At the HSE level, orthorhombic CaLa$_{2}$Zn in #71 (remark: doubtful: it includes the strain energy of another functional's geometry) shows a formation enthalpy of -0.10 eV per atom.